Simulation summary

5-layer stack of WS2 in AbA CaC AcA CaC AcA stacking, sites lettered from the bottom, anions in capitals
functional: LDA
remark: not checked against measurements
spacing between the facing atomic planes of layers 1 and 2 (from the bottom): 2.943 Å
spacing between the facing atomic planes of layers 2 and 3 (from the bottom): 2.952 Å
spacing between the facing atomic planes of layers 3 and 4 (from the bottom): 2.952 Å
spacing between the facing atomic planes of layers 4 and 5 (from the bottom): 2.946 Å

a 4-layer stack of BN in Ab Bc Ab Ba stacking, sites lettered from the bottom, anions in capitals
functional: r²SCAN+rVV10
spacing between the facing atomic planes of layers 1 and 2 (from the bottom): 3.277 Å
spacing between the facing atomic planes of layers 2 and 3 (from the bottom): 3.264 Å
spacing between the facing atomic planes of layers 3 and 4 (from the bottom): 3.286 Å

5-layer stack of WSe2 in AbA BcB CbC BcB AbA stacking, sites lettered from the bottom, anions in capitals
functional: r²SCAN+rVV10
spacing between the facing atomic planes of layers 1 and 2 (from the bottom): 3.280 Å
spacing between the facing atomic planes of layers 2 and 3 (from the bottom): 3.260 Å
spacing between the facing atomic planes of layers 3 and 4 (from the bottom): 3.260 Å
spacing between the facing atomic planes of layers 4 and 5 (from the bottom): 3.280 Å

4-layer MoS2 with AbA CaC AcA CaC stacking, sites lettered from the bottom, anions in capitals
functional: optB86b-vdW
remark: not checked against measurements
spacing between the facing atomic planes of layers 1 and 2 (from the bottom): 3.043 Å
spacing between the facing atomic planes of layers 2 and 3 (from the bottom): 3.058 Å
spacing between the facing atomic planes of layers 3 and 4 (from the bottom): 3.059 Å

4-layer stack of InSe in AbbA BccB CaaC AccA stacking, sites lettered from the bottom, anions in capitals
functional: LDA
remark: not checked against measurements
spacing between the facing atomic planes of layers 1 and 2 (from the bottom): 2.866 Å
spacing between the facing atomic planes of layers 2 and 3 (from the bottom): 2.868 Å
spacing between the facing atomic planes of layers 3 and 4 (from the bottom): 2.950 Å

a 5-layer stack of GaSe in AbbA CaaC AbbA CaaC AbbA stacking, sites lettered from the bottom, anions in capitals
functional: LDA
remark: not checked against measurements
spacing between the facing atomic planes of layers 1 and 2 (from the bottom): 3.096 Å
spacing between the facing atomic planes of layers 2 and 3 (from the bottom): 3.094 Å
spacing between the facing atomic planes of layers 3 and 4 (from the bottom): 3.094 Å
spacing between the facing atomic planes of layers 4 and 5 (from the bottom): 3.096 Å

4-layer stack of H-MoTe2 in AbA BcB CaC AbA stacking, sites lettered from the bottom, anions in capitals
functional: optB86b-vdW
remark: not checked against measurements
spacing between the facing atomic planes of layers 1 and 2 (from the bottom): 3.446 Å
spacing between the facing atomic planes of layers 2 and 3 (from the bottom): 3.447 Å
spacing between the facing atomic planes of layers 3 and 4 (from the bottom): 3.446 Å

AbA CaC AcA configuration of a WSe2/MoSe2/WSe2 heterostack (bottom → top), sites lettered from the bottom, anions in capitals, strained to a common lattice
functional: LDA
remark: not checked against measurements
spacing between the facing atomic planes of layers 1 and 2 (from the bottom): 3.070 Å
spacing between the facing atomic planes of layers 2 and 3 (from the bottom): 3.058 Å

stack of α-In2Se3-type Ga2Se3 (fourfold side up), α-In2Se3-type Ga2Se3 (fourfold side up) and α-In2Se3-type Ga2Se3 (fourfold side down) (bottom to top) in AcBbA BaCcB CaAbC stacking, sites lettered from the bottom, anions in capitals
functional: rev-vdW-DF2
remark: not checked against measurements; rough, as the gap is nearly or fully closed
spacing between the facing atomic planes of layers 1 and 2 (from the bottom): 3.212 Å
spacing between the facing atomic planes of layers 2 and 3 (from the bottom): 3.211 Å

a 4-layer stack of MoSe2 in AbA BaB AcA CaC stacking, sites lettered from the bottom, anions in capitals
functional: optB86b-vdW
remark: not checked against measurements
spacing between the facing atomic planes of layers 1 and 2 (from the bottom): 3.173 Å
spacing between the facing atomic planes of layers 2 and 3 (from the bottom): 3.168 Å
spacing between the facing atomic planes of layers 3 and 4 (from the bottom): 3.172 Å